Computed values

formula, symmetry, functional, result
BaLuCuS3, Cmcm, HSE06, strong optical absorption onset E_onset at 10 μm⁻¹ 3.947 eV; R(589 nm) 21.45 %; RI at 589 nm 2.725; imaginary refractive index (589 nm) 0.000; RI at 193 nm 2.407; imaginary refractive index (193 nm) 1.443
Mg3SnSTe2Se, Cm, PBEsol, strong optical absorption onset E_onset at 10 μm⁻¹ 1.726 eV; R(589 nm) 40.79 %; RI at 589 nm 3.965; imaginary refractive index (589 nm) 1.461; RI at 193 nm 1.544; imaginary refractive index (193 nm) 2.442
Ag2SbAsSe2, Pmn21, MN15-L, strong optical absorption onset E_onset at 10 μm⁻¹ 1.358 eV; R(589 nm) 32.95 %; imaginary refractive index (589 nm) 0.892; RI at 193 nm 2.041; imaginary refractive index (193 nm) 1.720
Ba2Sn3O8, C2/m, HSE06, strong optical absorption onset E_onset at 10 μm⁻¹ 5.311 eV; R(589 nm) 8.843 %; RI at 589 nm 1.846; imaginary refractive index (589 nm) 0.000; RI at 193 nm 2.099; imaginary refractive index (193 nm) 0.330
HfTi2S6, C2/m, r2SCAN0, strong optical absorption onset E_onset at 10 μm⁻¹ 2.452 eV; R(589 nm) 31.99 %; RI at 589 nm 3.603; imaginary refractive index (589 nm) 0.045; RI at 193 nm 1.898; imaginary refractive index (193 nm) 1.893
K2LiAgTiS4, P1, HSE06, strong optical absorption onset E_onset at 10 μm⁻¹ 3.268 eV; R(589 nm) 16.08 %; RI at 589 nm 2.337; imaginary refractive index (589 nm) 0.058; RI at 193 nm 2.012; imaginary refractive index (193 nm) 1.070
KHS (potassium hydrosulfide), Pmc2_1, r2SCAN, strong optical absorption onset E_onset at 10 μm⁻¹ 5.427 eV; R(589 nm) 5.300 %; RI at 589 nm 1.598; imaginary refractive index (589 nm) 0.000; RI at 193 nm 1.989; imaginary refractive index (193 nm) 0.420
CuAgB2C8N8, F-43m, GW (G0W0@r2SCAN), strong optical absorption onset E_onset at 10 μm⁻¹ 5.159 eV; R(589 nm) 6.202 %; RI at 589 nm 1.663; imaginary refractive index (589 nm) 0.000; RI at 193 nm 1.837; imaginary refractive index (193 nm) 0.626
Na2LaTcN4, C2, r2SCAN, strong optical absorption onset E_onset at 10 μm⁻¹ 2.200 eV; R(589 nm) 28.12 %; RI at 589 nm 3.220; imaginary refractive index (589 nm) 0.333; RI at 193 nm 2.011; imaginary refractive index (193 nm) 1.553
Hg2Mg2BeSe3Te2, Cm, r2SCAN, strong optical absorption onset E_onset at 10 μm⁻¹ 2.324 eV; R(589 nm) 26.03 %; RI at 589 nm 3.033; imaginary refractive index (589 nm) 0.372; RI at 193 nm 2.120; imaginary refractive index (193 nm) 1.959
BaN3Cl, P21/m, PBEsol, strong optical absorption onset E_onset at 10 μm⁻¹ 4.428 eV; R(589 nm) 12.70 %; RI at 589 nm 2.107; imaginary refractive index (589 nm) 0.000; RI at 193 nm 1.673; imaginary refractive index (193 nm) 0.543
AgCu2AsS4, Pmn2_1, r2SCAN, strong optical absorption onset E_onset at 10 μm⁻¹ 1.280 eV; R(589 nm) 28.16 %; RI at 589 nm 3.078; imaginary refractive index (589 nm) 0.712; RI at 193 nm 2.134; imaginary refractive index (193 nm) 1.250
SrScAgTe3, Cmcm, r2SCAN, strong optical absorption onset E_onset at 10 μm⁻¹ 1.795 eV; R(589 nm) 35.11 %; RI at 589 nm 3.698; imaginary refractive index (589 nm) 0.851; RI at 193 nm 1.653; imaginary refractive index (193 nm) 2.015
ordered Cd0.2Hg0.2Mg0.3Zn0.3Se, Pm, r2SCAN, strong optical absorption onset E_onset at 10 μm⁻¹ 2.877 eV; R(589 nm) 20.58 %; RI at 589 nm 2.637; imaginary refractive index (589 nm) 0.231; RI at 193 nm 2.044
LaYSc2O8, Cm, r2SCAN, strong optical absorption onset E_onset at 10 μm⁻¹ 4.434 eV; R(589 nm) 13.37 %; RI at 589 nm 2.153; imaginary refractive index (589 nm) 0.000; RI at 193 nm 2.406; imaginary refractive index (193 nm) 0.966
Fe2SiGe7As3P5, P1, HSE06, strong optical absorption onset E_onset at 10 μm⁻¹ 2.473 eV; R(589 nm) 40.52 %; RI at 589 nm 4.499; imaginary refractive index (589 nm) 0.117; RI at 193 nm 2.019; imaginary refractive index (193 nm) 3.342